compound & space group & theory & result \\
\hline
CuNiF$_{4}$ & No. 14 & r2SCAN+U & field gradient Vzz (Cu) 21.4 ×10²¹ V/m²; field gradient's asymmetry (Cu) 1; quadrupole coupling size (Cu) 114 MHz; highest NQR line (Cu) 65.7 MHz; field gradient Vzz (Ni) 0.74 ×10²¹ V/m²; field gradient's asymmetry (Ni) 0.54 \\
RbGdCl4 & P2/c & r2SCAN+rVV10 & field gradient Vzz (Rb) -1.52 ×10²¹ V/m²; field gradient's asymmetry (Rb) 0.92; quadrupole coupling size (Rb) 4.89 MHz; highest NQR line (Rb) 2.77 MHz; field gradient Vzz (Gd) 9.23 ×10²¹ V/m²; field gradient's asymmetry (Gd) 0.87 \\